tetragonal TiO2 (P42/nmc), under 6 GPa by Buckingham (force field) → enthalpy relative to the fluorite phase -18.21 meV atom⁻¹